Simulation summary

InPtLaSi₂ in Pmm2, No. 25, Si-site Ge (GeSi) (site 3 of 4), x_Ge = 25% by PBE -> density of states within about 0.4 eV of the Fermi level 0.368 states/eV per atom
Ni2GeSi in Pmm2 by PW91 (remark: doubtful: it includes the strain energy of another functional's geometry) -> formation energy -0.3 eV per atom
ordered Hf₀.₅Ti₀.₅O₂(100) surface in P-42₁m, No. 113, 4.7-Å-thick slab by PBEsol -> surface energy 1.0 J/m²
orthorhombic nickel monogermanide(100) surface, 8.1-Å-thick slab by r²SCAN (remark: doubtful: it includes the strain energy of another functional's geometry) -> surface energy 2.0 J/m²